r²SCAN + SOC gives L12 Ni3Fe (#221) a spin-only magnetisation of 1.43 T. Experiment gives it a saturation magnetisation of 1.21 T (aged for maximum atomic ordering, approximate value). DFT (r2SCAN) gives Ca5Pd2Sn intermetallic (#140) a product of resistivity and electron mean free path along the least favourable axis of 33.8 ×10⁻¹⁶ Ω m² and a spin polarisation of the current of -4 %. DFT (r2SCAN) gives RuCuZnGa (Pmmm) an Im ε_inter at ħω = 0.5 eV of 23, an Im ε_inter at ħω = 0.75 eV of 22, an Im ε_inter at ħω = 1 eV of 23, an Im ε_inter at ħω = 1.25 eV of 17, an Im ε_inter at ħω = 1.5 eV of 13 and an Im ε_inter at ħω = 2 eV of 9.0. r²SCAN+rVV10 predicts that C24H24CoN6O4 (#2) has a C44 of 14.2 GPa, a C55 of 11.1 GPa, a C66 of 13.3 GPa, a C14 of 0.4 GPa, a C15 of 0.7 GPa and a C16 of 10.1 GPa. r²SCAN+U gives IrCu6O8Cl (#225) a 3p-projected electron count per Cl site in the occupied bands of 5.7 and a normalized first moment of the occupied Cl 3p projected density of states about the VBM of -2.16 eV. r²SCAN+rVV10 predicts that Ga2BaTe2S2 (#66) has an energy separation between the two highest valence bands of 0.39 eV. DFT (r2SCAN) gives ordered Hf0.875Ti0.125O2 (#1) a C45 of 25.6 GPa, a C46 of 2.4 GPa and a C56 of -0.6 GPa. DFT (r2SCAN) predicts that ordered In1.5Ga1.5Sn4 (#71) has an average QTAIM atomic volume of In of 26.2 Å^3, an average QTAIM atomic volume of Ga of 19.8 Å^3 and an average QTAIM atomic volume of Sn of 28.5 Å^3. r²SCAN+U predicts that the nickel gallium vanadium oxide NiGa2VO6 (#15) has an EFG tensor eigenvalue Vzz for Ni of -1.11 ×10²¹ V/m², an asymmetry parameter η of the Ni EFG tensor of 0.63, a magnitude of the Ni quadrupole coupling constant of 4.35 MHz, a highest Ni NQR frequency of 2.32 MHz, an EFG tensor eigenvalue Vzz for Ga of -2.80 ×10²¹ V/m² and an asymmetry parameter η of the Ga EFG tensor of 0.65. DFT (r2SCAN) predicts that Au2Zn intermetallic (#194) has a 5d-projected electron count per Au site in the occupied bands of 9.8, an occupied Au 5d band center relative to the Fermi level of -4.79 eV, a 3d-projected electron count per Zn site in the occupied bands of 10 and an occupied Zn 3d band center relative to the Fermi level of -7.76 eV. DFT (r2SCAN) gives ordered Na0.5Li0.5GeF3 (#15) an energy separation between the two highest valence bands of 0.00 eV. r²SCAN+rVV10 predicts that MnTeS4 (#10) has a K/G of 1.61, a longitudinal sound velocity of 3.97 km/s, a transverse sound velocity of 2.32 km/s, a mean acoustic wave velocity of 2.57 km/s, a Debye characteristic temperature of 276 K and a theoretical minimum κL of 0.62 W/m·K. DFT (r2SCAN) predicts that Fe2Ba3O5Te (#123) has an energy offset ΔE to the next same-spin valence band of 0.00 eV. DFT (r2SCAN) gives the 237Np Mössbauer resonance in calcium yttrium neptunium nitride Ca2Y3NpN6 (#12) a δ(Np) relative to NpAl2 of -30 mm/s. r²SCAN + SOC predicts that V2RhIr intermetallic (#38) has a vanadium orbital moment m_orb for S ∥ c of 0.004 Bohr magnetons and an orbital contribution to the V magnetic moment with spins oriented along the a axis of 0.005 Bohr magnetons. DFT (r2SCAN) predicts that RhNiLaAsP (#129) has an average QTAIM atomic volume of La of 19.6 Å^3, an average QTAIM atomic volume of Ni of 12.7 Å^3, an average QTAIM atomic volume of Rh of 16.9 Å^3, an average QTAIM atomic volume of As of 17.9 Å^3 and an average QTAIM atomic volume of P of 16.9 Å^3.